stoiberite (Cu5V2O10) by r²SCAN → m*h,b 2.3 m₀, hole effective mass at 2° from the c axis 3.1 m₀, hole eff. mass (2° from bc-plane normal) 43 m₀
Cs3Zr2P5S18 (Cc) by r²SCAN+rVV10 → m*h,b 6.9 m₀, hole effective mass along [100] 8.2 m₀